Simulation summary

formula & case & functional & remark & transition level above valence band of amorphous InGaZnO4 (+1/0) [eV] \\
\hline
N substituting for O, with F added, near the a-SiO2/a-InGaZnO4 interface & a-InGaZnO4 side of interface 1, d = 1.3 Å & HSE06 & one site in one model; one charge is only metastable; the glass itself may hold the carrier; includes a wider rearrangement of the stack; an unsure charge correction; its depth differs with its charge; this method missed its lab check & 3.02 \\